DFT results

SG4 run on C6H4Br2S (space group P21/c) finished: directionally averaged hole effective mass (harmonic mean) = 2.575 m₀
DFT (PBEsol) run on monoclinic Ba2Bi2O5 (space group P2_1/c, #14) finished: directionally averaged hole effective mass (harmonic mean) = 1.351 m₀
r2SCAN meta-GGA run on orthorhombic Cd3GeS3Te (space group Amm2, #38), -4.5% equibiaxial strain in (001) finished: directionally averaged hole effective mass (harmonic mean) = 0.526 m₀, strain energy = 17.16 meV per atom, average in-plane stress (tensile positive) = -2.333 GPa
r2SCAN+D3(BJ) run on monoclinic ordered SnS1.5Se0.5 (space group C2/m, #12), +2% biaxial strain parallel to (001), zero out-of-plane strain (remark: doubtful) finished: directionally averaged hole effective mass (harmonic mean) = 0.974 m₀